compound	method	remark	ΔEf [eV per atom]
amorphous Al63Si37 oxynitride with 37% N	r2SCAN meta-GGA	a learned potential made the glass	-2.289
glassy Al14.7Si9.9Ta9.6O65.8	r2SCAN meta-GGA	a learned potential made the glass	-2.993